Task: estimate the PBEsol on HSE06 geometries result for the mean line of the regular Si atoms inside the amorphous SiO2 in a stack of SiO2 on (111) silicon (remark: one small model of the interface; the frozen core made Si's shifts 12% too large in test molecules).
Answer: site-to-site standard deviation of the initial-state Si 2p binding energy shift 0.15 eV

Task: estimate the PBEsol on HSE06 geometries result for the mean line of the regular Si atoms inside the 4H-SiC in a stack of polar-face SiO2/4H-SiC interface model 2 (remark: one small model of the interface; the frozen core made Si's shifts 12% too large in test molecules).
Answer: site-to-site standard deviation of the initial-state Si 2p binding energy shift 0.13 eV